DFT results

Within r2SCAN meta-GGA, zinc-blende AlP (F-43m) is found to have a formation energy from the elements of -0.75 eV/atom. As measured, it has a formation enthalpy of -39.8 kcal/mol (298 K).
Within r²SCAN+rVV10, Ta2W3CN4 (Cm) (remark: doubtful: it includes the strain energy of another functional's geometry) is found to have a formation energy from the elements of -0.75 eV/atom.
HgPb<sub>3</sub>STe<sub>3</sub> (P3m1, #156) was studied in PET-OMat-S (machine-learned potential), where its formation energy from the elements equals -0.25 eV/atom.
AgAuCuSn (P3m1) was studied in DFT-LDA (remark: doubtful: it includes the strain energy of another functional's geometry), where its formation energy from the elements equals 0.16 eV/atom.
Within GGA-PBEsol, W3MoGe2Si6 (C2/m) (remark: doubtful: it includes the strain energy of another functional's geometry) is found to have a formation energy from the elements of -0.36 eV/atom.
Within MACE-MPA-0 (machine-learned potential), MoRuN2 (P-3m1) (remark: doubtful: the cells may differ in a second way, such as a distortion that only some of them made, so their differences needn't come from the stated change) is found to have a formation energy from the elements of 0.08 eV/atom.
Zn<sub>2</sub>Au<sub>3</sub> (R-3m, #166) was studied in GGA-PBE, where its formation energy from the elements equals -0.06 eV/atom.
Within LAK, CrNb<sub>3</sub>C<sub>2</sub>N<sub>2</sub> (Cm, #8) (remark: doubtful: it includes the strain energy of another functional's geometry) is found to have a formation energy from the elements of -0.47 eV/atom.